Calculations on stepped Rh(211) with one Rh atom at a depth of 0.7 Å replaced by Sb with rev-vdW-DF2 yield a signed vertical distance of Sb above the clean slab's top atoms of -0.40 angstrom, a Δr(Sb) relative to the lattice site of 0.33 angstrom, a Sb–Rh NN distance of 2.69 angstrom, a partial charge on Sb from Bader analysis of 0.54 e and a largest host-lattice atomic displacement u_max of 0.06 angstrom.